| Formula | Case | Theory | Remark | Bader net atomic charge of the reacting N at the saddle point [e] | Bader net atomic charge of the reacting Ru at the saddle point [e] | Bader net atomic charge of the reacting C at the saddle point [e] |
|---|---|---|---|---|---|---|
| TiN (100), bare | reaction [C2H6N]* + RuCpEt(CO)2 → [C2H6N]Ru(C5H5)Et(CO)* + CO (RuCpEt(CO)2 = dicarbonyl(cyclopentadienyl)(ethyl)ruthenium) at a full inhibitor layer of bis(dimethylamino)dimethylsilane (bound by SiMe2(NMe2)2 → SiC4H12N* + C2H6N*; 1.1 per nm²), less one molecule per cell,, 1.78 nm² surface unit cell | r2SCAN+rVV10 | an unconfirmed saddle | -1.08 | 0.83 | 0.85 |